First-principles data

- perovskite-type BaTiO$_3$ in which yttrium replaces 2 of the barium atoms and aluminum replaces 2 of the titanium atoms in 8 formula units, one quasi-random cell, stress-free, space group Cm, pseudocubic axes a ≤ b ≤ c, single domain at 0 K and fixed strain: DFT-PBEsol (remark: the same calculation in r2SCAN+rVV10 missed its lab check; the cell is polar, so this may be a frozen ferroelectric's response; its symmetry isn't settled) differential permittivity along b averaged over fields from −1 to +1 MV/cm 80.4, induced dipole moment per unit volume along b at 1 MV/cm (dielectrically stiffer sense) 6.67 μC/cm², stored energy density ∫E dP from 0 to 1 MV/cm along b, on the stiffer side of the P–E curve 3.19 J/cm³, field-induced polarization at 1 MV/cm along b in the softer sense 7.39 μC/cm², energy-storage density W at E = 1 MV/cm (E ∥ b, softer polarity) 3.61 J/cm³